First-principles data

We ran PET-MAD-S 1.6 (machine-learned potential) on a neutral As interstitial in Sr2Pd3AsP2 (Immm) (32-atom cell, from the pure elements) and found that its energy of formation is 2.0 eV.
We ran PET-OMat-S (machine-learned potential) on the Se_S× defect in PtSSe (P3̄m1, #164) (24-atom cell, from the pure elements) (remark: doubtful: it includes the strain energy of another functional's geometry) and found that its energy of formation is 0.0 eV.
When a neutral Sb vacancy in Sc10In3Sb3 (P-62m) (32-atom cell, from the pure elements) is calculated with DFT-r2SCAN, the energy of formation is 4.1 eV.
We ran DFT-HSE06 on a neutral Si vacancy in Sr2MnSi2O7 (P-421m) (48-atom cell, from the pure elements) (remark: doubtful: it includes the strain energy of another functional's geometry) and found that its energy of formation is 11.6 eV.
We ran MACE-MPA-0 (machine-learned potential) on the V_Ga× defect in RbGaBiH (P3m1, #156) (36-atom cell, from the pure elements) and found that its energy of formation is 1.2 eV.
We ran DFT (LDA) on the Brᵢ× defect in TlGeSbBr₆ (P312, #149) (27-atom cell, from the pure elements) and found that its energy of formation is -0.1 eV.
We ran DFT-r2SCAN on the V_Te× defect (2-fold site) in TaPtTe₅ (P2₁/m, #11) (28-atom cell, from the pure elements) (remark: doubtful: it includes the strain energy of another functional's geometry) and found that its energy of formation is 1.6 eV.
We ran rVV10 on the V_S× defect (site 2 of 4) in Zr₃S₄Te₂ (P3m1, #156) (36-atom cell, from the pure elements) and found that its energy of formation is 4.1 eV.
When the V_La× defect in LaYOs₄ (F4̄3m, #216) (48-atom cell, from the pure elements) is calculated with SevenNet-l3i5 (machine-learned potential), the energy of formation is 2.3 eV.
We ran DFT-r2SCAN on a neutral F vacancy in perovskite KVF3 (Pm-3m) (40-atom cell, from the pure elements) (remark: not the ground state) and found that its energy of formation is 6.3 eV.
We ran DFT-PBEsol on a neutral Cd vacancy (site 1 of 2) in Mg3Cd2HgTe6 (Cm) (36-atom cell, from the pure elements) and found that its energy of formation is 2.7 eV.
We ran DFT-r2SCAN on a neutral B vacancy (3-fold site) in CaW2B6 (Immm) (27-atom cell, from the pure elements) and found that its energy of formation is 2.7 eV.
When a neutral Cu-on-Al antisite in Rh2CuAl (P4/mmm) (32-atom cell, from the pure elements) is calculated with r2SCAN+SOC (remark: doubtful: it includes the strain energy of another functional's geometry), the energy of formation is 2.7 eV.
We ran DFT (LDA) on a neutral Ti vacancy in Zr2TiS6 (P-3m1) (36-atom cell, from the pure elements) (remark: doubtful: it includes the strain energy of another functional's geometry) and found that its energy of formation is 7.2 eV.
We ran vdW-DF3-opt2 on a neutral Ca vacancy (site 2 of 2) in Ca3Pt4Ga4 (I-42m) (33-atom cell, from the pure elements) (remark: doubtful: it includes the strain energy of another functional's geometry) and found that its energy of formation is 2.5 eV.
When the Hg_Zn× defect (site 1 of 7) in HgZn₇S₈ (Cm, #8) (32-atom cell, from the pure elements) is calculated with DFT-PBEsol, the energy of formation is 1.4 eV.
We ran r2SCAN+D4 on the V_Au× defect (12-fold site) in Au₄Ag₃Al (P4/mmm, #123) (32-atom cell, from the pure elements) and found that its energy of formation is 1.0 eV.
When a neutral Si-on-Ge antisite (site 8 of 9) in SnGe9Si2 (Cm) (36-atom cell, from the pure elements) is calculated with DFT-r2SCAN, the energy of formation is 0.0 eV.
When the Nᵢ× defect in Au₂Cu (P6̄2m, #189) (27-atom cell, Au-rich) is calculated with DFT-r2SCAN, the energy of formation is 2.9 eV.
We ran DFT-PBEsol on a neutral Al vacancy (13-fold site) in CoAl4 (I4/mmm) (25-atom cell, Co-rich) and found that its energy of formation is 1.9 eV.
When the V_Hf× defect in Hf₂Pt₉Ga (P4/mmm, #123) (24-atom cell, from the pure elements) is calculated with rMS-RPBEl (remark: doubtful: it includes the strain energy of another functional's geometry), the energy of formation is 5.9 eV.
When a neutral S vacancy (site 6 of 8) in V2WMoS8 (P3m1) (36-atom cell, from the pure elements) is calculated with DFT-r2SCAN (remark: doubtful: it includes the strain energy of another functional's geometry), the energy of formation is 3.2 eV.
We ran DFT (LDA) on the V_Ga× defect (site 1 of 6) in Ga₄AsSb₃ (Cm, #8) (32-atom cell, from the pure elements) (remark: doubtful: it includes the strain energy of another functional's geometry) and found that its energy of formation is 2.3 eV.
We ran PET-OMAD-S (machine-learned potential) on the Mgᵢ× defect in SrMgPt₂Si₂ (P3̄m1, #164) (54-atom cell, from the pure elements) and found that its energy of formation is 2.0 eV.
We ran MS0 on the V_O× defect (site 2 of 4) in La₂TaNbO₈ (C2, #5) (24-atom cell, from the pure elements) (remark: doubtful: it includes the strain energy of another functional's geometry) and found that its energy of formation is 6.0 eV.
When the V_La× defect in La₂Ir₄CuAs₃ (P4̄m2, #115) (30-atom cell, from the pure elements) is calculated with r2SCAN+D3(BJ) (remark: doubtful: it includes the strain energy of another functional's geometry), the energy of formation is 5.3 eV.
When the V_Ag× defect in Ca₅Ag (C2/m, #12) (36-atom cell, Ca-rich) is calculated with optB88-vdW (remark: doubtful: it includes the strain energy of another functional's geometry), the energy of formation is 0.5 eV.
We ran DFT (LDA) on the V_Si× defect (site 1 of 3) in MoSiC₂ (P1, #1) (24-atom cell, from the pure elements) (remark: doubtful: it includes the strain energy of another functional's geometry) and found that its energy of formation is 5.3 eV.
We ran PET-OMAD-S (machine-learned potential) on the V_In× defect (13-fold site) in Ag₄CuIn (Cm, #8) (36-atom cell, from the pure elements) and found that its energy of formation is 1.0 eV.
We ran DFT-PBEsol on a neutral Rh vacancy in CaMnRhP2 (I-4m2) (25-atom cell, from the pure elements) and found that its energy of formation is 2.0 eV.
When the Si_Mo× defect (6-fold site) in Mo₁₀Si₅P (C2, #5) (32-atom cell, from the pure elements) is calculated with DFT-PBEsol, the energy of formation is 0.5 eV.
When a neutral Hf vacancy in VHfNbC3 (P3m1) (24-atom cell, from the pure elements) is calculated with r2SCAN+SOC, the energy of formation is 6.7 eV.